Q: What does DFT (LDA) give for trigonal ordered PtSe₁.₅S₀.₅ (space group P-3m1) (remark: doubtful: it includes the strain energy of another functional's geometry)?
A: The formation energy is -0.41 eV/atom.

Task: estimate the PBEsol+D3 result for the (11-20) surface of trigonal Ca₂N₂Sr (space group P-3m1) (9.8 Å thick).
Answer: ionization energy 2.01 eV

Task: estimate the DFT-HSE06 result for a neutral Ba-on-Nb antisite defect (Ba_{Nb}) in cubic Ba₃Nb₄O₁₂ (space group Im-3m) (38 atoms/cell).
Answer: density of states within about 0.4 eV of the Fermi level 0.074 states/eV per atom

Task: estimate the PBEsol+DMFT result for triclinic F₂FeO₈P₂V (space group P-1).
Answer: largest lasting moment of a d shell in the paramagnet 4.696 μB and largest instantaneous moment of a d shell 4.725 μB

Q: What does LDA (VWN) give for tetragonal CrV₃ (space group P4/mmm)?
A: The calculated band gap is 0.00 eV.

Q: What does DFT-r2SCAN give for Y2Au3Al4Sn (space group C222)?
A: The lattice constant a is 6.063 Å, the lattice constant b is 6.064 Å and the lattice constant c is 10.94 Å.

Task: estimate the DFT-HSE06 result for a Sb substitutional on Pb (Sb_{Pb}) (6-fold site) in rhombohedral Pb₂Pd₃Se₂ (space group R-3m) (1 of 8 replaced) (remark: doubtful: it includes the strain energy of another functional's geometry).
Answer: substitution energy 0.51 eV

Q: What does DFT-PBEsol give for the (110) surface of orthorhombic ordered Hf₀.₅Ti₁.₅Ga (space group Pmc2₁) (9.5 Å thick)?
A: The work function is 3.46 eV.